Calculated properties

Cs2SCl2Br4 in I4/mmm
functional: DD-r2SCANH
theoretical VBM–CBM gap: 3.40 eV

CrFe4Rh in F-43m, +2.25% biaxial strain in the (001) plane, other dimensions held
functional: DFT (PBEsol)
remark: doubtful
theoretical VBM–CBM gap: 0.00 eV

Ca6Al2O in Fm-3m, on the lattice of Ca6In2O
functional: DFT (r2SCAN)
average distance from each atom to its closest neighbor: 2.657 Å
mean bond length between the Al site and its 12 nearest neighbours: 3.521 Å

Ca2ZnSeO6 in R-3
functional: hybrid DFT (HSE06)
E_form: -1.87 eV/atom

Ag4CuIn3 in P3m1, +0.8% biaxial strain in the (11-20) plane
functional: DFT (r2SCAN)
a-axis lattice constant: 3.119 Å
cell length c: 18.32 Å
theoretical density: 9.104 g/cm³
average distance from each atom to its closest neighbor: 2.850 Å
smallest first-neighbour distance of copper: 2.673 Å
longest Cu–X distance (X = first-shell neighbor): 2.743 Å

TiCo2IrSi5 in P3m1, +0.5% biaxial strain in the (0001) plane
functional: DFT (r2SCAN)
density of states within about 0.2 eV of the Fermi energy: 0.482 states/eV per atom
strain-induced change in total energy: 0.497 meV/atom
average in-plane stress (tensile positive): 1.308 GPa

CuInCr4Se8 in F-43m, spins parallel
functional: HSE12s
magnetic moment per atom: 0.86 μB/atom

NbWCo10 in P312
functional: DFT (r2SCAN)
a-axis lattice constant: 4.401 Å
cell length c: 8.288 Å
theoretical density: 10.34 g/cm³
average distance from each atom to its closest neighbor: 2.497 Å
smallest first-neighbour distance of cobalt: 2.464 Å
longest Co–X distance (X = first-shell neighbor): 2.609 Å

Zr2PtS6 in P-31m, +2% biaxial strain in the (0001) plane
functional: DFT-LDA
theoretical minimum direct band gap: 1.132 eV

ordered Al0.75Ga0.25O in C2
functional: hybrid DFT (HSE06)
onset of the high-absorption region (α ≥ 10/μm): 3.712 eV
reflectance R at λ = 589 nm: 11.02 %
refractive index at 589 nm: 1.994
imaginary refractive index (589 nm): 0.000
refractive index at 193 nm: 1.756
imaginary refractive index (193 nm): 0.641

BeCu2PbTe4 in Ama2
functional: DFT (PBEsol)
E_form: -0.09 eV/atom

TiVMo2N2 in Amm2
functional: RPA@r2SCAN
E_form: -0.69 eV/atom

RaSrO4 in C2/m, at 12 GPa
functional: TASK
remark: doubtful
harmonic mean of the directional hole effective masses: 2.797 m0

ordered Sc0.5Ga0.5N in P-3m1
functional: MACE-MPA-0 (machine-learned potential)
cell volume per atom: 10.6 Å^3/atom

Pd2Pb in P63/mmc, +2% biaxial strain in the (0001) plane
functional: EAM (force field)
strain-induced change in total energy: 8.742 meV/atom
average in-plane stress (tensile positive): 3.440 GPa

Ti5Co3 in P4/mmm, at 9 GPa
functional: DFT-LDA
density of states within about 0.2 eV of the Fermi energy: 0.971 states/eV per atom